Simulation summary

crystal	symmetry	system	method	remark	result
wurtzite CdTe	P63mc	Mn substituting for Cd, 1 in 18	PBEsol+DMFT	-	highest long-lived on-site d-electron moment in the paramagnetic (PM) phase 4.821 Bohr magnetons; instantaneous d-shell moment (maximum over sites) 4.840 Bohr magnetons
WVO4	P-421m	-	PBEsol+DMFT	-	highest long-lived on-site d-electron moment in the paramagnetic (PM) phase 0.518 Bohr magnetons; instantaneous d-shell moment (maximum over sites) 1.653 Bohr magnetons; quasiparticle mass enhancement 1.519
VCr2Mn	F-43m	-	PBEsol+DMFT	-	highest long-lived on-site d-electron moment in the paramagnetic (PM) phase 0.479 Bohr magnetons; instantaneous d-shell moment (maximum over sites) 2.151 Bohr magnetons
L10 manganese aluminum	-	-	PBEsol+DMFT	-	highest long-lived on-site d-electron moment in the paramagnetic (PM) phase 2.522 Bohr magnetons; instantaneous d-shell moment (maximum over sites) 2.939 Bohr magnetons
MnCu4In	P63mc, No. 186	-	PBEsol+DMFT	-	highest long-lived on-site d-electron moment in the paramagnetic (PM) phase 3.719 Bohr magnetons; instantaneous d-shell moment (maximum over sites) 3.819 Bohr magnetons
Sr2TiRuO6	Fm-3m, No. 225	Ba substituting for Sr, substitution level 1/8	PBEsol+DMFT	-	highest long-lived on-site d-electron moment in the paramagnetic (PM) phase 1.547 Bohr magnetons; instantaneous d-shell moment (maximum over sites) 1.986 Bohr magnetons
Y2Cr2C3	C2/m, No. 12	(010) surface, 8.4 Å thick film	PBEsol+DMFT	-	highest long-lived on-site d-electron moment in the paramagnetic (PM) phase 0.498 Bohr magnetons; instantaneous d-shell moment (maximum over sites) 1.915 Bohr magnetons; quasiparticle mass enhancement 1.256
Mo3VTe8	Pmm2, No. 25	Sb substituting for Te (site 2 of 4), substitution level 1/16	PBEsol+DMFT	-	highest long-lived on-site d-electron moment in the paramagnetic (PM) phase 0.572 Bohr magnetons; instantaneous d-shell moment (maximum over sites) 1.994 Bohr magnetons
VNbCSn	P-3m1, No. 164	neutral C vacancy defect (next to 6 Nb), supercell of 32 atoms	PBEsol+DMFT	-	highest long-lived on-site d-electron moment in the paramagnetic (PM) phase 0.185 Bohr magnetons; instantaneous d-shell moment (maximum over sites) 1.817 Bohr magnetons
Pd2AgCuIn	R3m, No. 160	-	PBEsol+DMFT	-	highest long-lived on-site d-electron moment in the paramagnetic (PM) phase 0.012 Bohr magnetons; instantaneous d-shell moment (maximum over sites) 0.643 Bohr magnetons
PtPd6Ag2	C2/m, No. 12	(100) surface, 8.3 Å thick film	PBEsol+DMFT	-	highest long-lived on-site d-electron moment in the paramagnetic (PM) phase 0.106 Bohr magnetons; instantaneous d-shell moment (maximum over sites) 0.718 Bohr magnetons; quasiparticle mass enhancement 1.125
MnHg3Se4	P-43m, No. 215	Cu substituting for Mn, substitution level 1/4	PBEsol+DMFT	-	highest long-lived on-site d-electron moment in the paramagnetic (PM) phase 4.487 Bohr magnetons; instantaneous d-shell moment (maximum over sites) 4.532 Bohr magnetons
Pd4NiPt4	I4/mmm, No. 139	-	PBEsol+DMFT	-	highest long-lived on-site d-electron moment in the paramagnetic (PM) phase 0.454 Bohr magnetons; instantaneous d-shell moment (maximum over sites) 1.058 Bohr magnetons; quasiparticle mass enhancement 1.234
MnIr3Al2	P-3m1	(10-10) surface, 7.3 Å film	PBEsol+DMFT	-	highest long-lived on-site d-electron moment in the paramagnetic (PM) phase 3.434 Bohr magnetons; instantaneous d-shell moment (maximum over sites) 3.629 Bohr magnetons
LiLa2FeO6	R-3	Cd substituting for Fe, 1 in 4	PBEsol+DMFT	not the ground state	highest long-lived on-site d-electron moment in the paramagnetic (PM) phase 2.852 Bohr magnetons; instantaneous d-shell moment (maximum over sites) 3.119 Bohr magnetons
ZrPd2Ag	P4/mmm, No. 123	-	PBEsol+DMFT	-	highest long-lived on-site d-electron moment in the paramagnetic (PM) phase 0.008 Bohr magnetons; instantaneous d-shell moment (maximum over sites) 0.749 Bohr magnetons; quasiparticle mass enhancement 1.008
CoGa5	I4/mcm, No. 140	Cd substituting for Ga (2-fold site), substitution level 1/20	PBEsol+DMFT	-	highest long-lived on-site d-electron moment in the paramagnetic (PM) phase 0.124 Bohr magnetons; instantaneous d-shell moment (maximum over sites) 1.375 Bohr magnetons
BiNiF6	R-3, No. 148	Mn substituting for Ni, substitution level 1/4	PBEsol+DMFT	-	highest long-lived on-site d-electron moment in the paramagnetic (PM) phase 2.954 Bohr magnetons; instantaneous d-shell moment (maximum over sites) 3.075 Bohr magnetons
Co3Si	P63/mmc, No. 194	Ag substituting for Si, substitution level 1/6	PBEsol+DMFT	-	highest long-lived on-site d-electron moment in the paramagnetic (PM) phase 0.526 Bohr magnetons; instantaneous d-shell moment (maximum over sites) 1.513 Bohr magnetons
CaCo2As2	P4/nmm	-	PBEsol+DMFT	-	highest long-lived on-site d-electron moment in the paramagnetic (PM) phase 0.375 Bohr magnetons; instantaneous d-shell moment (maximum over sites) 1.456 Bohr magnetons; quasiparticle mass enhancement 1.513
LaCoSb2	P4/nmm, No. 129	neutral La antisite on the Co site, supercell of 32 atoms	PBEsol+DMFT	-	highest long-lived on-site d-electron moment in the paramagnetic (PM) phase 0.643 Bohr magnetons; instantaneous d-shell moment (maximum over sites) 1.503 Bohr magnetons
Ta2MoFe	Fm-3m	(110) surface, 4.4 Å film	PBEsol+DMFT	-	highest long-lived on-site d-electron moment in the paramagnetic (PM) phase 0.391 Bohr magnetons; instantaneous d-shell moment (maximum over sites) 1.835 Bohr magnetons; quasiparticle mass enhancement 1.236
L12-ordered CrPt3	-	(111) surface, 8.9 Å thick film	PBEsol+DMFT	-	highest long-lived on-site d-electron moment in the paramagnetic (PM) phase 4.110 Bohr magnetons; instantaneous d-shell moment (maximum over sites) 4.234 Bohr magnetons
CoCrFeO4	Imma, No. 74	-	PBEsol+DMFT	not the ground state	highest long-lived on-site d-electron moment in the paramagnetic (PM) phase 4.748 Bohr magnetons; instantaneous d-shell moment (maximum over sites) 4.773 Bohr magnetons
Zr3NbSe8	R-3m, No. 166	2D sheet, 1-layer	PBEsol+DMFT	-	highest long-lived on-site d-electron moment in the paramagnetic (PM) phase 0.301 Bohr magnetons; instantaneous d-shell moment (maximum over sites) 1.707 Bohr magnetons; quasiparticle mass enhancement 1.136
Mn2Zr2CGe2	I4/mmm	-	PBEsol+DMFT	-	highest long-lived on-site d-electron moment in the paramagnetic (PM) phase 2.114 Bohr magnetons; instantaneous d-shell moment (maximum over sites) 2.737 Bohr magnetons
TaWMo2	P4/mmm, No. 123	(110) surface, 4.5 Å thick film	PBEsol+DMFT	-	highest long-lived on-site d-electron moment in the paramagnetic (PM) phase 0.116 Bohr magnetons; instantaneous d-shell moment (maximum over sites) 1.770 Bohr magnetons; quasiparticle mass enhancement 1.075
MnPd2O6	P-31m	-	PBEsol+DMFT	-	highest long-lived on-site d-electron moment in the paramagnetic (PM) phase 2.934 Bohr magnetons; instantaneous d-shell moment (maximum over sites) 3.133 Bohr magnetons
Mn6SiGeC2	I-42m, No. 121	-	PBEsol+DMFT	-	highest long-lived on-site d-electron moment in the paramagnetic (PM) phase 0.902 Bohr magnetons; instantaneous d-shell moment (maximum over sites) 2.141 Bohr magnetons; quasiparticle mass enhancement 2.343
Fe2Co2Ge	-	thin (0001)-oriented layer, ≈12-Å-thick layer with the outermost Fe substituted by Ru, indices in the ordered crystal's lattice basis	PBEsol+DMFT	-	highest long-lived on-site d-electron moment in the paramagnetic (PM) phase 2.126 Bohr magnetons; instantaneous d-shell moment (maximum over sites) 2.492 Bohr magnetons
Sc4TiAl3	P4/mmm, No. 123	Hf substituting for Sc, substitution level 1/16	PBEsol+DMFT	-	highest long-lived on-site d-electron moment in the paramagnetic (PM) phase 1.937 Bohr magnetons; instantaneous d-shell moment (maximum over sites) 2.325 Bohr magnetons
Z-phase NbCrN	-	Hf substituting for Nb, substitution level 1/8	PBEsol+DMFT	-	highest long-lived on-site d-electron moment in the paramagnetic (PM) phase 0.132 Bohr magnetons; instantaneous d-shell moment (maximum over sites) 1.929 Bohr magnetons